Computed values

Formula  Space group  Functional  C44 [GPa]  ν (Hill average)  Longitudinal sound speed in the polycrystalline material [km s⁻¹]  Transverse acoustic velocity vT in polycrystalline form [km s⁻¹]  Elastic Debye temperature θD [K]
MgO7Pb2Si2  P-421m  SevenNet-0 (machine-learned potential)  26.33  0.296  4.313  2.320  314.1